Calculated properties

We ran transition-state theory on HSE06-D3(BJ)//r²SCAN+rVV10 on the reaction O-[C5H10F3Si]* + Hf(NMe2)4 → O-Hf(NMe2)3* + [C5H10F3Si]NMe2 (Hf(NMe2)4 = tetrakis(dimethylamido)hafnium) at a full inhibitor layer of (dimethylamino)dimethyl(3,3,3-trifluoropropyl)silane (bound by SiMe2(C2H4CF3)(NMe2) + H* → SiC5H10F3* + C2H7N; 1.7 per nm²), less one molecule per cell, on amorphous HfO2 with 6.7 OH/nm² (1.19 nm² surface unit cell, gas-phase pressure of 10 Pa) (remark: not checked against measurements; an unconfirmed saddle; one patch of a glass that a learned potential made; with estimated vibrations) and found that its decadic logarithm of the rate coefficient in s⁻¹ for reaction out of the adsorbed state at 250 °C is -7.4.